Computed values

We ran PBEsol on Sr2AlTaO6 [C2/m] (remark: doubtful: the cell may not be fully relaxed) and found that its average distance from each atom to its closest neighbor is 2.074 Å.
We ran r2SCAN on cubic RuPdSi₂ [Fm-3m, #225] (on the lattice of RuPdGa2) and found that its average distance from each atom to its closest neighbor is 2.622 Å and its avg. NN distance at the Si site (8 neighbors) is 2.622 Å.
When rhombohedral La₂Si₂Te [R-3m, #166] (on the lattice of La2Ge2Te) is calculated with PBEsol, the average distance from each atom to its closest neighbor is 2.936 Å and the avg. NN distance at the Si site (3 neighbors) is 2.534 Å.
When tetragonal RbAuC₂ [P4/mmm, #123] (-4.5% uniaxial strain along [001], other dimensions held) is calculated with r2SCAN, the average distance from each atom to its closest neighbor is 1.884 Å, the d_min(C–first shell) is 1.215 Å and the longest C bond length in the first coordination shell is 1.215 Å.